{"compound": "polar orthorhombic (Pca21) HfO2 with uncompensated vacancies on 3.12% of the O sites", "system": "clamped to the polar phase's (001) plane at 0% biaxial strain, in its own lowest orientation, Hf32O62 cell", "method": "DFT (LDA)", "remark": "not checked against measurements", "minimum pseudocubic lattice parameter [Å]": 4.974, "intermediate pseudo-cubic cell parameter [Å]": 4.976, "longest cell edge in the pseudocubic setting [Å]": 5.182}
{"compound": "Si2 adsorbed on the Si-terminated CoSi2(111) surface", "method": "rev-vdW-DF2", "remark": "this method missed its lab check", "reaction energy of formation from gaseous SiH4 and gaseous H2 [eV]": -0.15}
{"compound": "thermal atomic layer deposition of ruthenium on Ru(0001) with ruthenium acetylacetonate (Ru(acac)3) followed by HI and then H2", "system": "doses: 10 Pa for 2 s then 100 Pa for 10 s then 100 Pa for 10 s, with 5 s purges, acac: acetylacetonate", "method": "a mean-field microkinetic model on r²SCAN+rVV10//rev-vdW-DF2 (worse than guessing on published processes)", "remark": "this model missed its lab check; the model has no sink for the precursor's carbon, so any that stays limits growth; self-limited growth", "net Ru GPC at 300 °C [atoms/nm²]": 0.94, "net Ru GPC at 400 °C [atoms/nm²]": 1.0}
{"compound": "C", "space_group": "Fd-3m", "system": "He migration by the interstitial mechanism, path: the lowest for long-range travel, charge 0", "method": "DFT (r2SCAN)", "remark": "this method missed its lab check", "migration volume ΔVm = ∂Em/∂P [Å^3]": 1.1, "slope of migration energy vs. tensile biaxial strain in the (001) plane [meV/%]": -54, "smallest signed change in migration barrier per unit tensile strain over all orientations, uniaxial stress along [110] [meV/%]": -109, "largest (most positive) strain coefficient of the migration energy among orientations, under uniaxial tension along [110] [meV/%]": 56}
{"compound": "hcp Ru(0001) / Y-terminated CrB-type YSi(010) junction", "system": "stacking from bottom to top, 16:6 coincidence cell, strain ≤ 1.4%, close-packed rows rotated by 23° from one crystal to the next", "method": "LAK + Landauer transport", "remark": "the same calculation in r2SCAN missed its lab check on sharp joins of pure metals; an idealized interface", "specific resistance [fΩ m²]": 4.21, "mean electron reflection probability for incidence from the lower Ru [%]": 90.7, "mean R for electrons entering the interface from the upper YSi [%]": 43.5, "area-normalised Landauer conductance, G/A [×10¹⁵ S/m²]": 0.1594}
{"compound": "gas-phase dissociation Si(OMe)3(OtBu) → Si(OMe)2(OtBu) + OCH3", "method": "PBE0-D3(BJ)//ωB97X-D3(BJ)", "remark": "not checked against measurements", "energy required to break the bond at T = 0 K [eV]": 5.03}
{"compound": "Al3Zr", "space_group": "I4/mmm, #139", "system": "Vac(Al), Wyckoff position 4c (Al), D0_23 phase", "method": "RPBE + defect scattering theory", "remark": "not checked against measurements", "orientationally averaged specific residual resistivity (dilute limit) [μΩ cm per at.%]": 19.6}
{"compound": "anatase TiO2", "system": "vanadium dopant on a Ti site, lowest-energy structure taken separately for each charge", "method": "hybrid DFT (HSE06)", "remark": "the supercell may bias an open shell's anisotropy; not checked against measurements", "lowest eigenvalue of the elastic dipole tensor in charge state -1, with the Fermi level at the VBM (positive for lattice expansion) [eV]": -0.1, "second-largest principal value of the elastic dipole tensor Pij at q = -1 with the Fermi level at the valence band edge (positive sign for expansion) [eV]": 3.1, "largest principal value of the elastic dipole tensor in charge state -1 with the Fermi level at the VBM (positive for lattice expansion) [eV]": 6.4}